First-principles data

crystal	theory	remark	radius of the largest interstitial hole, to the nearest nucleus [Å]
Σ35 (513)[11-2] symmetric tilt grain boundary in bcc W	DFT (r2SCAN)	-	2.24
asymmetric 50.1° grain boundary (2 -3 0)/(-2 8 -7) (Σ39) in fcc Cu	DFT (r2SCAN)	a lower structure may exist	2.10
Σ5 (740)/(810)[001] asymmetric tilt grain boundary in diamond-cubic Si	DFT (r2SCAN)	-	2.55
43° asymmetric boundary in hcp ruthenium where an ($\bar{6}$ 4 2 11) plane meets an (3 $\bar{2}$ $\bar{1}$ $\bar{1}$) plane	DFT (r2SCAN)	-	2.16